With HSE06, we obtain for Mn2Co3Al (Cmmm, #65) a magnetization M of 1.78 Bohr magnetons per atom. With PBEsol, we obtain for Ca3Hf2TaN6 (C2/m, #12) a DOS within ~0.4 eV of E_F of 0.151 states/eV per atom, a Voigt–Reuss–Hill shear modulus of 146.4 GPa, a Hill-averaged Young's modulus of 349.7 GPa, a ν_VRH of 0.194, a longitudinal wave speed c_L in a polycrystal of 6.823 km/s and a polycrystalline transverse sound velocity of 4.202 km/s.